Calculated properties

otherwise bare Si(001)-(2×1), reaction GeH2* → GeH* + H* (decomposition of an adsorbed fragment; the group's H moves to a surface Si atom that is bonded to its site) bridging neighbouring atoms of two dimers in one row (Si and Si), surface supercell of 2.36 nm² | rev-vdW-DF2//r²SCAN+rVV10 (remark: r2SCAN+rVV10 missed its lab check on barriers; a state with two lone dangling bonds may have a lower, spin-polarized form) | activation barrier: 0.51 eV | reverse barrier: 0.81 eV